DFT results

* clean InP(001)-(2×4) with surface heterodimers, neutral Al atom on In's site, 2.77 nm² cell: rev-vdW-DF2//r²SCAN+rVV10 (remark: r2SCAN+rVV10 missed its lab check) segregation energy, 6th atomic layer → first (top) atomic layer (negative = favourable) 1.01 eV, segregation energy from the sixth atomic layer to the second atomic layer (a fourfold site next to one cation) (negative if favourable) 0.33 eV, segregation energy from the sixth atomic layer to the second atomic layer (a fourfold site next to two cations) (negative if favourable) 0.71 eV, segregation energy from the sixth atomic layer to the second atomic layer (a threefold site next to one cation) (negative if favourable) 0.70 eV, E_seg, 6th → 4th layer (negative if favorable) -0.04 eV
* Ruddlesden-Popper phase Sr₂TiO₄, (001) film clamped to the lattice of SrRuO3, space group I4/mmm, the ideal Ruddlesden-Popper cell's axes a ≤ b: r²SCAN+rVV10 (remark: this method missed its lab check; r2SCAN+rVV10 missed a lab check of how strain shifts anatase's soft mode) ω_soft (E ∥ a) 116 cm-1, wavenumber of the soft transverse optical phonon polarised along b 116 cm-1, frequency of the c-polarised soft phonon 221 cm-1, a-axis soft-mode contribution normalized to the a-axis ionic dielectric constant 0.91, proportion of the ionic dielectric response along b arising from the soft phonon 0.91, relative weight of the soft mode in the phonon part of the permittivity (E ∥ c) 0.29
* AlCp adsorbed on Al-terminated Al3Ti(110): detailed balance with unit sticking on optB88-vdW//rev-vdW-DF2 (remark: the same calculation in rev-vdW-DF2 missed its lab check on binding energies) base-10 logarithm of the desorption rate constant in s⁻¹ at 200 °C -2.8, base-10 logarithm of the desorption rate constant in s⁻¹ at 300 °C 0.4, base-10 logarithm of the desorption rate constant in s⁻¹ at 400 °C 2.7
* 3-layer stack of GaS in AbbA BccB CbbC stacking, sites lettered from the bottom, anions in capitals: optB86b-vdW (remark: not checked against measurements) ⟨φ⟩_2 − ⟨φ⟩_1 (layer averages of the electrostatic potential at the atoms, numbered from the lowest layer) -8.6 mV, ⟨φ⟩_3 − ⟨φ⟩_2 (layer averages of the electrostatic potential at the atoms, numbered from the lowest layer) -6.6 mV
* cubic AlSb, Co_Al defect: HSE06 (remark: this method missed its lab check) q_max (stable charge states) 0.00 e
* Si4O5N2 on Si(001), Si atom (bonded to 1 O at 1.64 Å, 1 N at 1.74 Å and 2 Si at 2.37 to 2.38 Å; 1.4 Å from the defect's centre; 1.1 Å into the amorphous Si4O5N2 from the interface) at an O vacancy (charge 0; 1.3 Å into the amorphous Si4O5N2 from the interface) in a stack: r²SCAN ΔSCF on HSE06 geometries (remark: atoms' shifts narrowly missed their lab check; one small model of the interface; the frozen core made Si's shifts 12% too large in test molecules) E_B(Si 2p, with defect) − E_B(Si 2p, same atom without defect) -0.63 eV
* zinc-blende SiGe, Fᵢ defect, an ordered alloy, net spin 0 μB at charge +1 and 1 μB at charge 0: HSE06 (remark: the same atoms are lower as another defect; one charge is never the lowest (negative U); such barriers missed their lab check, and real ones can be far lower) classical hole trapping barrier from configuration-coordinate potential energy curves, defect charge 0 before capture 0.26 eV
* net reaction MoI₄(g) + 3SiH₃N(CH₃)₂(g) = MoSi₂(s) + SiI₄(g) + 3CH₃NCH₂(g) + 6H₂(g): RPBE//rev-vdW-DF2 (remark: this method missed its lab check, putting depositions too far uphill) ZPE-uncorrected reaction energy (electronic energies only) 0.98 eV, reaction free energy at 200 °C with each gas at 1 bar -2.94 eV, reaction free energy at 300 °C with each gas at 1 bar -3.61 eV, reaction free energy at 400 °C with each gas at 1 bar -4.28 eV
* CH₂CNCH(a) → CHCNCH(a) + H(a) on IrAl(110)-Al/Ir: rev-vdW-DF2 (remark: not checked against measurements) reaction energy with each species adsorbed separately -0.08 eV
* single Bi adatom on freestanding 1H-MoS₂ monolayer with a vertical O_S + O_S substitutional pair: r²SCAN+rVV10 (remark: this method missed its lab check) binding energy at the most stable site, relative to the free atom (positive = bound) 0.42 eV, transition-state energy for penetration relative to the free atom 6.92 eV, energy of the Bi atom at its global minimum site, bulk Bi as reference 2.13 eV, transition-state energy for passing through the sheet, relative to bulk Bi 9.47 eV, energy change from an adatom on the pristine sheet to the most stable site -0.09 eV, energy change from an adatom on the pristine sheet to the transition state for crossing the sheet 7.24 eV
* amorphous InGaO_x (In/Ga = 1/5), O atom (neighbours Ga at 1.85 Å (which has 3 O), Ga at 1.93 Å (4 O), Ga at 2.04 Å (5 O); 2.67 Å from the defect) at an O vacancy (charge +1; the missing O was bonded to 3 Ga; nearest metals Ga at 1.7 Å, Ga at 1.8 Å, Ga at 2.3 Å, Ga at 2.7 Å and Ga at 3.4 Å): r2SCAN (remark: not checked against measurements; a learned potential made the glass; the structure isn't a minimum in HSE06; this form is never the stable one in HSE06) A_iso(¹⁷O) -62.0 MHz, principal ¹⁷O hyperfine coupling constant of smallest magnitude -45.1 MHz, intermediate-magnitude ¹⁷O A-tensor principal component -46.3 MHz, principal ¹⁷O hyperfine coupling constant of largest magnitude -94.6 MHz
* corundum (Al₂O₃), Ptᵢ defect, charge 0, atom: O with 2 Al at 1.74 to 1.84 Å and 1 Pt at 1.91 Å, 1.9 Å from the defect: HSE06 ΔSCF on r²SCAN geometries (remark: such values missed their lab check) O 1s binding energy shift with respect to the pristine bulk -0.74 eV